Computed values

Within a collision-limit estimate on ωB97M(2)//PBE0-D3(BJ), the gas-phase reaction BaF2 → BaF + F (remark: not checked against measurements) is found to have a log10 of an upper bound on the high-pressure rate constant in s⁻¹ (200 °C) of -47.5, a log10 of an upper bound on the high-pressure rate constant in s⁻¹ (300 °C) of -36.5 and a log10 of an upper bound on the high-pressure rate constant in s⁻¹ (400 °C) of -28.7.
the gas-phase reaction Cu(acac)(py) → Cu(acac) + pyridine (acac: acetylacetonato, py: pyridine) was studied in a collision-limit estimate on PBE0-D3(BJ) (remark: not checked against measurements), where its log10 of an upper bound on the high-pressure rate constant in s⁻¹ (200 °C) equals 3.8, its log10 of an upper bound on the high-pressure rate constant in s⁻¹ (300 °C) equals 6.4 and its log10 of an upper bound on the high-pressure rate constant in s⁻¹ (400 °C) equals 8.2.
Within a collision-limit estimate on r²SCAN-D4//PBE0-D3(BJ), the gas-phase reaction LuMe3 → LuMe2 + Me (remark: not checked against measurements) is found to have a log10 of an upper bound on the high-pressure rate constant in s⁻¹ (200 °C) of -10.9, a log10 of an upper bound on the high-pressure rate constant in s⁻¹ (300 °C) of -5.9 and a log10 of an upper bound on the high-pressure rate constant in s⁻¹ (400 °C) of -2.4.
Within a collision-limit estimate on PBE0-D3(BJ), the gas-phase reaction [ZnHCl]2 → 2 ZnHCl (remark: not checked against measurements) is found to have a log10 of an upper bound on the high-pressure rate constant in s⁻¹ (200 °C) of 8.0, a log10 of an upper bound on the high-pressure rate constant in s⁻¹ (300 °C) of 9.4 and a log10 of an upper bound on the high-pressure rate constant in s⁻¹ (400 °C) of 10.4.
the gas-phase reaction GeCpCl3 → GeCpCl2 + Cl was studied in a collision-limit estimate on ωB97M(2)//PBE0-D3(BJ) (remark: not checked against measurements), where its log10 of an upper bound on the high-pressure rate constant in s⁻¹ (200 °C) equals -25.3, its log10 of an upper bound on the high-pressure rate constant in s⁻¹ (300 °C) equals -17.9 and its log10 of an upper bound on the high-pressure rate constant in s⁻¹ (400 °C) equals -12.6.
the gas-phase reaction [LuMe3]2 → 2 LuMe3 was studied in a collision-limit estimate on CCSD(T)//PBE0-D3(BJ) (remark: not checked against measurements), where its log10 of an upper bound on the high-pressure rate constant in s⁻¹ (200 °C) equals -6.5, its log10 of an upper bound on the high-pressure rate constant in s⁻¹ (300 °C) equals -2.1 and its log10 of an upper bound on the high-pressure rate constant in s⁻¹ (400 °C) equals 1.0.
the gas-phase reaction SeF2 → SeF + F was studied in a collision-limit estimate on ωB97M(2)//PBE0-D3(BJ) (remark: not checked against measurements), where its log10 of an upper bound on the high-pressure rate constant in s⁻¹ (200 °C) equals -22.2, its log10 of an upper bound on the high-pressure rate constant in s⁻¹ (300 °C) equals -15.5 and its log10 of an upper bound on the high-pressure rate constant in s⁻¹ (400 °C) equals -10.7.
Within a collision-limit estimate on ωB97M-V//PBE0-D3(BJ), the gas-phase reaction AlCl3(NMe3) → AlCl3 + NMe3 (remark: not checked against measurements) is found to have a log10 of an upper bound on the high-pressure rate constant in s⁻¹ (200 °C) of -1.4, a log10 of an upper bound on the high-pressure rate constant in s⁻¹ (300 °C) of 2.1 and a log10 of an upper bound on the high-pressure rate constant in s⁻¹ (400 °C) of 4.6.
Within a collision-limit estimate on ωB97M-V//PBE0-D3(BJ), the gas-phase reaction WCl2(OiPr)4 → WCl(OiPr)4 + Cl (remark: not checked against measurements) is found to have a log10 of an upper bound on the high-pressure rate constant in s⁻¹ (200 °C) of -17.3, a log10 of an upper bound on the high-pressure rate constant in s⁻¹ (300 °C) of -11.3 and a log10 of an upper bound on the high-pressure rate constant in s⁻¹ (400 °C) of -7.1.
Within a collision-limit estimate on ωB97M(2)//PBE0-D3(BJ), the gas-phase reaction [CaH2]2 → 2 CaH2 (remark: not checked against measurements) is found to have a log10 of an upper bound on the high-pressure rate constant in s⁻¹ (200 °C) of -6.2, a log10 of an upper bound on the high-pressure rate constant in s⁻¹ (300 °C) of -2.1 and a log10 of an upper bound on the high-pressure rate constant in s⁻¹ (400 °C) of 0.8.
Within a collision-limit estimate on ωB97M(2)//PBE0-D3(BJ), the gas-phase reaction HfMe(OMe)3 → HfMe(OMe)2 + OMe (remark: not checked against measurements) is found to have a log10 of an upper bound on the high-pressure rate constant in s⁻¹ (200 °C) of -37.0, a log10 of an upper bound on the high-pressure rate constant in s⁻¹ (300 °C) of -27.1 and a log10 of an upper bound on the high-pressure rate constant in s⁻¹ (400 °C) of -20.1.
the gas-phase reaction GaH2(OtBu) → GaH2 + OtBu was studied in a collision-limit estimate on CCSD(T)//PBE0-D3(BJ) (remark: not checked against measurements), where its log10 of an upper bound on the high-pressure rate constant in s⁻¹ (200 °C) equals -26.6, its log10 of an upper bound on the high-pressure rate constant in s⁻¹ (300 °C) equals -18.8 and its log10 of an upper bound on the high-pressure rate constant in s⁻¹ (400 °C) equals -13.2.
the gas-phase reaction SiH3(NH2) → SiH3 + NH2 was studied in a collision-limit estimate on r²SCAN-D4//PBE0-D3(BJ) (remark: not checked against measurements), where its log10 of an upper bound on the high-pressure rate constant in s⁻¹ (200 °C) equals -26.3, its log10 of an upper bound on the high-pressure rate constant in s⁻¹ (300 °C) equals -18.6 and its log10 of an upper bound on the high-pressure rate constant in s⁻¹ (400 °C) equals -13.3.
Within a collision-limit estimate on ωB97M-V//PBE0-D3(BJ), the gas-phase reaction Ba(OMe)2 → Ba(OMe) + OMe (remark: not checked against measurements) is found to have a log10 of an upper bound on the high-pressure rate constant in s⁻¹ (200 °C) of -26.7, a log10 of an upper bound on the high-pressure rate constant in s⁻¹ (300 °C) of -19.2 and a log10 of an upper bound on the high-pressure rate constant in s⁻¹ (400 °C) of -13.9.
Within a collision-limit estimate on ωB97M-V//PBE0-D3(BJ), the gas-phase reaction W(CO)4 → W(CO)3 + CO (remark: not checked against measurements) is found to have a log10 of an upper bound on the high-pressure rate constant in s⁻¹ (200 °C) of -1.7, a log10 of an upper bound on the high-pressure rate constant in s⁻¹ (300 °C) of 1.7 and a log10 of an upper bound on the high-pressure rate constant in s⁻¹ (400 °C) of 4.1.
Within a collision-limit estimate on PBE0-D3(BJ), the gas-phase reaction Ru(PhEt)(chd) → Ru(chd) + PhEt (PhEt: ethylbenzene, chd: 1,3-cyclohexadiene) (remark: not checked against measurements) is found to have a log10 of an upper bound on the high-pressure rate constant in s⁻¹ (200 °C) of -13.6, a log10 of an upper bound on the high-pressure rate constant in s⁻¹ (300 °C) of -7.8 and a log10 of an upper bound on the high-pressure rate constant in s⁻¹ (400 °C) of -3.7.
the gas-phase reaction BH2(NEtMe) → BH(NEtMe) + H was studied in a collision-limit estimate on PBE0-D3(BJ) (remark: not checked against measurements), where its log10 of an upper bound on the high-pressure rate constant in s⁻¹ (200 °C) equals -30.2, its log10 of an upper bound on the high-pressure rate constant in s⁻¹ (300 °C) equals -21.9 and its log10 of an upper bound on the high-pressure rate constant in s⁻¹ (400 °C) equals -16.1.
Within a collision-limit estimate on ωB97M(2)//PBE0-D3(BJ), the gas-phase reaction Ir(allyl)(CO)3 → Ir(CO)3 + allyl (remark: not checked against measurements) is found to have a log10 of an upper bound on the high-pressure rate constant in s⁻¹ (200 °C) of -12.7, a log10 of an upper bound on the high-pressure rate constant in s⁻¹ (300 °C) of -7.0 and a log10 of an upper bound on the high-pressure rate constant in s⁻¹ (400 °C) of -3.0.
the gas-phase reaction NiCl2(SMe2) → NiCl2 + Me2S was studied in a collision-limit estimate on ωB97M(2)//PBE0-D3(BJ) (remark: not checked against measurements), where its log10 of an upper bound on the high-pressure rate constant in s⁻¹ (200 °C) equals 4.4, its log10 of an upper bound on the high-pressure rate constant in s⁻¹ (300 °C) equals 6.6 and its log10 of an upper bound on the high-pressure rate constant in s⁻¹ (400 °C) equals 8.1.
Within a collision-limit estimate on ωB97M(2)//PBE0-D3(BJ), the gas-phase reaction SbMe3 → SbMe2 + Me (remark: not checked against measurements) is found to have a log10 of an upper bound on the high-pressure rate constant in s⁻¹ (200 °C) of -9.7, a log10 of an upper bound on the high-pressure rate constant in s⁻¹ (300 °C) of -4.8 and a log10 of an upper bound on the high-pressure rate constant in s⁻¹ (400 °C) of -1.4.
the gas-phase reaction TiCl3 → TiCl2 + Cl was studied in a collision-limit estimate on PBE0-D3(BJ) (remark: not checked against measurements), where its log10 of an upper bound on the high-pressure rate constant in s⁻¹ (200 °C) equals -31.0, its log10 of an upper bound on the high-pressure rate constant in s⁻¹ (300 °C) equals -22.7 and its log10 of an upper bound on the high-pressure rate constant in s⁻¹ (400 °C) equals -16.8.
Within a collision-limit estimate on CCSD(T)//PBE0-D3(BJ), the gas-phase reaction SrH2 → SrH + H (remark: not checked against measurements) is found to have a log10 of an upper bound on the high-pressure rate constant in s⁻¹ (200 °C) of -10.5, a log10 of an upper bound on the high-pressure rate constant in s⁻¹ (300 °C) of -6.0 and a log10 of an upper bound on the high-pressure rate constant in s⁻¹ (400 °C) of -2.8.
the gas-phase reaction Cr(CO)5(SMe2) → Cr(CO)4(SMe2) + CO was studied in a collision-limit estimate on ωB97M(2)//PBE0-D3(BJ) (remark: not checked against measurements), where its log10 of an upper bound on the high-pressure rate constant in s⁻¹ (200 °C) equals 0.2, its log10 of an upper bound on the high-pressure rate constant in s⁻¹ (300 °C) equals 3.4 and its log10 of an upper bound on the high-pressure rate constant in s⁻¹ (400 °C) equals 5.6.
Within a collision-limit estimate on ωB97M(2)//PBE0-D3(BJ), the gas-phase reaction LaCl3(AsH3) → LaCl3 + AsH3 (remark: not checked against measurements) is found to have a log10 of an upper bound on the high-pressure rate constant in s⁻¹ (200 °C) of 10.6, a log10 of an upper bound on the high-pressure rate constant in s⁻¹ (300 °C) of 11.7 and a log10 of an upper bound on the high-pressure rate constant in s⁻¹ (400 °C) of 12.5.
the gas-phase reaction [IrCl(CO)2]2 → 2 IrCl(CO)2 was studied in a collision-limit estimate on r²SCAN-D4//PBE0-D3(BJ) (remark: not checked against measurements), where its log10 of an upper bound on the high-pressure rate constant in s⁻¹ (200 °C) equals -2.8, its log10 of an upper bound on the high-pressure rate constant in s⁻¹ (300 °C) equals 1.2 and its log10 of an upper bound on the high-pressure rate constant in s⁻¹ (400 °C) equals 4.0.
the gas-phase reaction TiEt(OMe)3 → Ti(OMe)3 + Et was studied in a collision-limit estimate on ωB97M(2)//PBE0-D3(BJ) (remark: not checked against measurements), where its log10 of an upper bound on the high-pressure rate constant in s⁻¹ (200 °C) equals -3.6, its log10 of an upper bound on the high-pressure rate constant in s⁻¹ (300 °C) equals 0.7 and its log10 of an upper bound on the high-pressure rate constant in s⁻¹ (400 °C) equals 3.8.
Within a collision-limit estimate on ωB97M-V//PBE0-D3(BJ), the gas-phase reaction GeMe3(iPr) → GeMe3 + iPr (remark: not checked against measurements) is found to have a log10 of an upper bound on the high-pressure rate constant in s⁻¹ (200 °C) of -13.9, a log10 of an upper bound on the high-pressure rate constant in s⁻¹ (300 °C) of -8.1 and a log10 of an upper bound on the high-pressure rate constant in s⁻¹ (400 °C) of -4.0.
Within a collision-limit estimate on PBE0-D3(BJ), the gas-phase reaction Co(iPrCp)2 → Co(iPrCp) + iPrCp (remark: not checked against measurements; a ground state's spin is unsure) is found to have a log10 of an upper bound on the high-pressure rate constant in s⁻¹ (200 °C) of -16.9, a log10 of an upper bound on the high-pressure rate constant in s⁻¹ (300 °C) of -10.1 and a log10 of an upper bound on the high-pressure rate constant in s⁻¹ (400 °C) of -5.4.
Within a collision-limit estimate on ωB97M-V//PBE0-D3(BJ), the gas-phase reaction GeMe3(StBu) → GeMe3 + StBu (remark: not checked against measurements) is found to have a log10 of an upper bound on the high-pressure rate constant in s⁻¹ (200 °C) of -16.8, a log10 of an upper bound on the high-pressure rate constant in s⁻¹ (300 °C) of -10.5 and a log10 of an upper bound on the high-pressure rate constant in s⁻¹ (400 °C) of -6.0.
the gas-phase reaction IrCp(CO)(PEt3) → IrCp(PEt3) + CO was studied in a collision-limit estimate on ωB97M-V//PBE0-D3(BJ) (remark: not checked against measurements; a species has a lower, rearranged form), where its log10 of an upper bound on the high-pressure rate constant in s⁻¹ (200 °C) equals -12.5, its log10 of an upper bound on the high-pressure rate constant in s⁻¹ (300 °C) equals -7.0 and its log10 of an upper bound on the high-pressure rate constant in s⁻¹ (400 °C) equals -3.1.
the gas-phase reaction TiCl3(NHiPr) → TiCl3 + NHiPr was studied in a collision-limit estimate on ωB97M-V//PBE0-D3(BJ) (remark: not checked against measurements; unsure, as CCSD(T) disagrees), where its log10 of an upper bound on the high-pressure rate constant in s⁻¹ (200 °C) equals -13.8, its log10 of an upper bound on the high-pressure rate constant in s⁻¹ (300 °C) equals -7.9 and its log10 of an upper bound on the high-pressure rate constant in s⁻¹ (400 °C) equals -3.8.
Within a collision-limit estimate on ωB97M-V//PBE0-D3(BJ), the gas-phase reaction Si(NMe2)3(OiPr) → Si(NMe2)3 + OiPr (remark: not checked against measurements) is found to have a log10 of an upper bound on the high-pressure rate constant in s⁻¹ (200 °C) of -36.4, a log10 of an upper bound on the high-pressure rate constant in s⁻¹ (300 °C) of -26.4 and a log10 of an upper bound on the high-pressure rate constant in s⁻¹ (400 °C) of -19.3.